formula & symmetry & theory & remark & magnetic moment [μ_B/atom] \\
\hline
CrTiO$_{3}$ & P$\bar{1}$ & r2SCAN+U+rVV10 & - & 0.0 \\
DyAl(BO3)2 & C2 & r2SCAN+rVV10 & 4f moments left out & 0.0 \\
KLiO & C2/c & DFT-HSE06 & - & 0.0 \\
MnNi$_{4}$Al & Cmcm & DFT-r2SCAN & - & 0.8 \\
lithium phosphorodifluoridate & Cc & PBE0 & - & 0.0 \\
Mn$_{3}$Fe$_{2}$B$_{2}$ & C2/c & DFT-r2SCAN & - & 1.9 \\
silver bismuth ditelluride & P4/mmm & r2SCAN+rVV10 & - & 0.0 \\
LiCaP & P63/mmc & r2SCANh & - & 0.0 \\
SiTe$_{4}$ & P$\bar{4}$ & DFT-r2SCAN & - & 0.0 \\
Ca$_{5}$Sn$_{3}$ & I4/mcm & DFT-r2SCAN & - & 0.0 \\
Li$_{7}$N$_{2}$F & R$\bar{3}$m & DFT-r2SCAN & - & 0.0 \\
MgGeO$_{2}$(OH)$_{2}$ & P2$_{1}$/c & r2SCAN+rVV10 & - & 0.0 \\